Task: estimate the DD-PBE0 on HSE06 geometries result for an O_{C}-Al_{Si} pair in 4H-carborundum (4H polytype, charge 0, spin 1/2, on the hexagonal site of C and the quasi-cubic site of Si, about C1 symmetry, nucleus: Si with 3 C at 1.85 to 1.86 Å, with the most spin).
Answer: net spin on the atom (in its Voronoi cell) 0.431 electrons

Task: estimate the DD-PBE0 on HSE06 geometries result for a Ti_{Hf}-S_{O} pair in monoclinic hafnium(IV) oxide (P21/c, no. 14) (charge -1, spin 1/2, on the O site with 3 Hf at a mean 2.08 Å, about C1 symmetry, nucleus: Ti with 5 O at 1.91 to 2.20 Å and 1 S at 2.31 Å, part of the defect and with the most spin).
Answer: net spin on the atom (in its Voronoi cell) 0.885 electrons